Calculated properties

formula, case, theory, minimum Mn-Rh internuclear distance [Å], Bader-analysis charge state of the manganese solute (negative = electrons gained) [e], "segregation-induced normal expansion of the grain boundary, relative to the undecorated boundary [Å]", magnetic moment of the Mn impurity [μB]
Mn at the Σ = 9 (221)[1-10] symmetric tilt grain boundary in fcc Rh, "taking the place of rhodium atoms, 2.31 solute atoms per square nanometre", r²SCAN, 2.66, 0.93, 0.00, 3.72